| compound | symmetry | case | functional | decohesion energy without relaxation at a separation of 1.4 Å beyond the equilibrium interplanar spacing [J/m²] | decohesion energy without relaxation at a separation of 1.9 Å beyond the equilibrium interplanar spacing [J/m²] | decohesion energy without relaxation at a separation of 2.6 Å beyond the equilibrium interplanar spacing [J/m²] | decohesion energy without relaxation at a separation of 3.6 Å beyond the equilibrium interplanar spacing [J/m²] | energy per unit area to pull the two halves far apart without relaxation [J/m²] |
|---|---|---|---|---|---|---|---|---|
| Rh | Fm-3m | decohesion between adjacent (111) planes, split where the atomic layer spacing is 2.19 Å | DFT-r2SCAN | 3.543 | 4.088 | 4.416 | 4.555 | 4.589 |
| Al3Ta | I4/mmm | decohesion between adjacent (110) planes, D022 structure, cut between atomic planes 1.36 Å apart, with Al outermost on one side and Ta and Al on the other | DFT-r2SCAN | 3.427 | 3.989 | 4.319 | 4.489 | 4.563 |